Computed values

| compound | system | functional | remark | result |
|---|---|---|---|---|
| amorphous SiO2 with 4.1 OH per nm² | reaction O-H* + Cu(dmap)2 → O-Cu(dmap)* + Hdmap (Cu(dmap)2 = bis(1-dimethylamino-2-propoxo)copper) at a full inhibitor layer of (dimethylamino)trimethylsilane (bound by SiMe3(NMe2) + H* → SiC3H9* + C2H7N; 2.8 per nm²), less one molecule per cell,, 1.45 nm² cell, gas at 10 Pa | transition-state theory on rev-vdW-DF2//r2SCAN+rVV10 | not checked against measurements; an unconfirmed saddle; one patch of a glass that a learned potential made; the slab has a lower form; with estimated vibrations | Arrhenius activation energy of the reaction from the adsorbed state at 250 °C 1.02 eV; log10 of the forward rate constant from the adsorbed state (s⁻¹) at 250 °C 2.1; log10 γ (γ = reaction probability per collision) at 250 °C -8.7 |
| amorphous TiO2 with 4.1 OH per nm², carrying the product of O-H* + MoO2(acac)2 → O-MoO2(acac)* + Hacac | reaction MoO2(acac)* + H2 → MoHO2* + Hacac, 1.46 nm² cell | r2SCAN+rVV10 | not checked against measurements; one patch of a glass that a learned potential made; the precursor's own reaction is doubtful | ΔE_r for forming the adsorbed products from the non-interacting reactants 0.70 eV; ΔE, separated reactants → separated products 2.08 eV; byproduct desorption energy, E_des 1.38 eV |
| pristine (100) surface of TiN | reaction Mo(cht)(CO)3 → C10H7MoO3* + H* (by C-H scission, on the surface's metal atoms; Mo(cht)(CO)3 = tricarbonyl(cycloheptatriene)molybdenum) at a full inhibitor layer of 3-hexyne (bound by hexyne → C6H9* + ½ H2; 2.8 per nm²), less one molecule per cell,, in-plane cell area 1.78 nm² | rev-vdW-DF2//r2SCAN+rVV10 | not checked against measurements; other bonds change too | ΔE_r for forming the adsorbed products from the non-interacting reactants 0.31 eV |
| amorphous HfO2 surface with an OH density of 6.7 nm⁻² | reaction O-[C3H9Si]* + ZrCp(NMe2)3 → O-Zr(C5H5)(NMe2)2* + [C3H9Si]NMe2 (ZrCp(NMe2)3 = (cyclopentadienyl)tris(dimethylamido)zirconium) at a full inhibitor layer of (dimethylamino)trimethylsilane (bound by SiMe3(NMe2) + H* → SiC3H9* + C2H7N; 2.5 per nm²), in-plane cell area 1.19 nm² | r2SCAN+rVV10 | not checked against measurements; one patch of a glass that a learned potential made | ΔE, separated reactants → separated products 0.05 eV |
| amorphous Si3N4 film surface with NH2 and NH site densities of 4.3 and 4.3 nm⁻², respectively | reaction N-H* + Y(MeCp)3 → N-Y(MeCp)2* + MeCpH (Y(MeCp)3 = tris(methylcyclopentadienyl)yttrium), 1.16 nm² periodic slab, gas held at 10 Pa | transition-state theory on r2SCAN+rVV10 | this method missed its lab check on sticking probabilities; its edge-sharing tetrahedra may be unusually reactive; one patch of a glass that a learned potential made; the reference surface relaxed to a lower form; the slab has a lower form | Arrhenius activation energy of the reaction from the adsorbed state at 250 °C 1.08 eV; log₁₀ of the Arrhenius prefactor for the surface reaction starting from the adsorbed state, in s⁻¹, at 250 °C 13.1; log10 of the forward rate constant from the adsorbed state (s⁻¹) at 250 °C 2.7; base-10 logarithm of the reverse rate coefficient in s⁻¹ at 250 °C 8.0; log10 γ (γ = reaction probability per collision) at 250 °C -3.8 |
| bare Cu(111) surface | tetrakis(dimethylamido)hafnium adsorbed on a full inhibitor layer of octylphosphonic acid (bound by OctPO3H2 → PC8H18O3* + ½ H2; 5.4 per nm²), less one molecule per cell,, 1.48 nm² periodic slab, gas held at 10 Pa | transition-state theory on r2SCAN+rVV10 | not checked against measurements; the reference layer relaxed to a lower form; with estimated vibrations | log10 of the equilibrium site occupancy (fraction of sites) by the intact molecule at 250 °C, neglecting reactions -11.0 |
| Si(100)-(2×1), with one H on each dimer atom | reaction Si-H* + MoOCl4 → Si-Cl* + MoHOCl3, 1.18 nm² cell, gas at 10 Pa | transition-state theory on optB88-vdW//r2SCAN+rVV10 | r2SCAN+rVV10 missed its lab check on sticking probabilities; an electron probably moves on adsorption | log10 of net reaction events per site per second at 150 °C, disregarding competing reactions -0.7; log10 of net reaction events per site per second at 250 °C, disregarding competing reactions -0.7; log10 of net reaction events per site per second at 350 °C, disregarding competing reactions -0.6; log10 of net reaction events per site per second at 450 °C, disregarding competing reactions -0.6 |
| Si0.5Ge0.5(100), with OH on each dimer's Si and H on its Ge, on alternate sides of the row | reaction MoOCl4 → MoOCl3* + Cl* (opening one of the surface's Si-Ge bonds), 1.22 nm² cell | HSE06-D3(BJ)//r2SCAN+rVV10 | not checked against measurements; one random arrangement of the alloy | ΔE_r for forming the adsorbed products from the non-interacting reactants -1.85 eV |
| native oxide of Co metal (wurtzite CoO(0001) model, 5.7 bridging OH groups per nm²) | reaction [C6H6N]* + MoO2Cl2 → Cl* + [C6H6N]MoO2Cl at a full inhibitor layer of aniline (bound by aniline + OH* → C6H6N* + H2O; 3.6 per nm²), less one molecule per cell,, 1.40 nm² periodic slab, gas held at 10 Pa | transition-state theory on rev-vdW-DF2//r2SCAN+rVV10 | not checked against measurements; other bonds change too; this method nearly closes the oxide's gap; with estimated vibrations | Arrhenius-form activation energy for release of the gaseous product from the surface at 400 °C 1.43 eV; log10 of the rate coefficient for desorption of the gaseous product in s⁻¹ at 400 °C 8.0 |
| amorphous Al2O3 surface with an OH density of 7.2 nm⁻² | reaction O-H* + InCp → O-In* + CpH (InCp = (cyclopentadienyl)indium) at a full inhibitor layer of aniline (bound by aniline + OH* → C6H6N* + H2O; 4.5 per nm²), 1.11 nm² periodic slab, gas held at 10 Pa | transition-state theory on ωB97M-V//r2SCAN+rVV10 | not checked against measurements; one patch of a glass that a learned potential made; the slab has a lower form; with estimated vibrations | Arrhenius activation energy of the reaction from the adsorbed state at 250 °C 1.80 eV; log10 of the forward rate constant from the adsorbed state (s⁻¹) at 250 °C -4.9; base-10 logarithm of the reverse rate coefficient in s⁻¹ at 250 °C -1.3; log10 γ (γ = reaction probability per collision) at 250 °C -18.2 |
| bare W(110) surface | reaction SiH2I2 → SiH2I* + I* at a full inhibitor layer of aniline (bound by aniline → C6H6N* + ½ H2; 2.7 per nm²), less one molecule per cell,, 1.48 nm² periodic slab, gas held at 10 Pa | transition-state theory on optB88-vdW//r2SCAN+rVV10 | not checked against measurements; an upper limit; with estimated vibrations | log10 γ (γ = reaction probability per collision) at 400 °C 0.0 |
| hydroxylated wurtzite ZnO(0001), with 5.6 bridging OH per nm² | reaction O-H* + Ru(EtCp)2 → O-Ru(EtCp)* + EtCpH (Ru(EtCp)2 = bis(ethylcyclopentadienyl)ruthenium) at a full inhibitor layer of butanethiol (bound by BuSH + OH* → C4H9S* + H2O; 5.5 per nm²), less one molecule per cell,, 1.44 nm² cell, gas at 10 Pa | transition-state theory on rev-vdW-DF2//r2SCAN+rVV10 | not checked against measurements; from a constrained structure, not a true saddle; the polar slab has an unscreened field; with estimated vibrations | Arrhenius activation energy of the reaction from the adsorbed state at 250 °C 4.72 eV; log10 of the forward rate constant from the adsorbed state (s⁻¹) at 250 °C -32.6; log10 γ (γ = reaction probability per collision) at 250 °C -47.0 |
| amorphous MoO3 with 4.1 OH per nm² (a model of molybdenum's native oxide), carrying the product of MoOCl4 → MoOCl3* + Cl* | H2 adsorbed, in-plane cell area 1.46 nm² | rev-vdW-DF2//r2SCAN+rVV10 | not checked against measurements; one patch of a glass that a learned potential made; the precursor's own reaction is doubtful | ΔE_ads for the molecularly adsorbed state (negative = stable) -0.03 eV |
| bare Ru(0001) surface | reaction NiCp2 → C10H9Ni* + H* (by C-H scission; NiCp2 = bis(cyclopentadienyl)nickel) at a full inhibitor layer of (dimethylamino)trimethylsilane (bound by SiMe3(NMe2) → SiC5H14N* + ½ H2; 1.9 per nm²), in-plane cell area 1.57 nm² | rev-vdW-DF2//r2SCAN+rVV10 | not checked against measurements; the inhibitors move aside, over an unknown barrier; the top may be a constrained point on the way into the layer | transition-state energy relative to the separated reactants 0.31 eV; ΔE‡ shift of the TS level by the inhibitor (inhibited − uninhibited, best site on each) 3.95 eV |
| bare Mo(110) surface | MoF6 adsorbed on a full inhibitor layer of butylphosphonic acid (bound by BuPO3H2 → PC4H10O3* + ½ H2; 5.9 per nm²), less one molecule per cell,, in-plane cell area 1.54 nm² | rev-vdW-DF2//r2SCAN+rVV10 | not checked against measurements; the adsorbed precursor is ionized, so this holds only at about one per cell; the reference layer relaxed to a lower form | ΔE_ads for the molecularly adsorbed state (negative = stable) -1.74 eV |
| bare Co(0001) surface | reaction [C2H5O]* + MoCl5 → Cl* + [C2H5O]MoCl4* at a full inhibitor layer of ethanol (bound by EtOH → C2H5O* + ½ H2; 5.4 per nm²), 1.47 nm² periodic slab, gas held at 10 Pa | transition-state theory on rev-vdW-DF2//r2SCAN+rVV10 | not checked against measurements; from a constrained structure, not a true saddle; its electronic state is in doubt; the adsorbed precursor is ionized, so this holds only at about one per cell; the rate leaves out the wait in a deeper state, so may be far too fast; the top may be a constrained point on the way into the layer; with estimated vibrations | log10 of the forward rate constant from the adsorbed state (s⁻¹) at 400 °C 7.7 |